Computed values

DFT-PBE gives La₃Ga (P6₃/mmc) a lowest plasma frequency of any direction of 2.99 eV, a highest plasma frequency of any direction of 3.62 eV, a root-mean-square Fermi velocity of 3.24 10⁵ m/s, a resistivity times mean free path of 14.5 10⁻¹⁶ Ω m², a resistivity times mean free path, along the best axis of 13.1 10⁻¹⁶ Ω m² and a resistivity times mean free path, along the worst axis of 18.7 10⁻¹⁶ Ω m².
DFT-PBE gives Y₃Al (P6₃/mmc) a lowest plasma frequency of any direction of 2.77 eV, a highest plasma frequency of any direction of 3.20 eV, a root-mean-square Fermi velocity of 2.69 10⁵ m/s, a resistivity times mean free path of 17.2 10⁻¹⁶ Ω m², a resistivity times mean free path, along the best axis of 14.1 10⁻¹⁶ Ω m² and a resistivity times mean free path, along the worst axis of 19.3 10⁻¹⁶ Ω m².